Sr3FeO5 [Immm]; r2SCAN+U+rVV10; net spin moment: 0.44 μB per atom
Cs3TlTeS [Pmn21]; optB86b-vdW; net spin moment: 0.00 μB per atom